First-principles data

We ran DFT-r2SCAN on Ag5PdY6 (Cmmm, No. 65) and found that its interband ε2 at 0.5 eV is 55, its interband ε2 at 0.75 eV is 47, its interband ε2 at 1 eV is 22, its interband ε2 at 1.25 eV is 9.3, its interband ε2 at 1.5 eV is 5.4 and its interband ε2 at 2 eV is 5.8.

When Ag2BaPd (Cmcm, No. 63) is calculated with DFT-r2SCAN, the interband ε2 at 3 eV is 8.4 and the interband ε2 at 5 eV is 4.1.

When Ca2Au2Zn3 (C2/m) is calculated with DFT-r2SCAN, the interband ε2 at 3 eV is 5.2 and the interband ε2 at 5 eV is 4.3.

When Ge4Y2Zn3 (Cmce, No. 64) is calculated with DFT-r2SCAN, the interband ε2 at 3 eV is 19 and the interband ε2 at 5 eV is 8.3.

We ran DFT-r2SCAN on CaMg4Pd15 (P4/mmm, No. 123) and found that its interband ε2 at 3 eV is 11 and its interband ε2 at 5 eV is 5.0.

We ran DFT-r2SCAN on In11MgSr (C2/m, No. 12) and found that its interband ε2 at 3 eV is 6.6 and its interband ε2 at 5 eV is 1.4.

We ran DFT-r2SCAN on SrPdSnGe2 (I4mm) and found that its interband ε2 at 0.5 eV is 65, its interband ε2 at 0.75 eV is 21, its interband ε2 at 1 eV is 22, its interband ε2 at 1.25 eV is 20, its interband ε2 at 1.5 eV is 16 and its interband ε2 at 2 eV is 13.

When Cr3W (P4/mmm, No. 123) is calculated with DFT-r2SCAN, the interband ε2 at 0.5 eV is 13, the interband ε2 at 0.75 eV is 14, the interband ε2 at 1 eV is 18, the interband ε2 at 1.25 eV is 21, the interband ε2 at 1.5 eV is 27 and the interband ε2 at 2 eV is 35.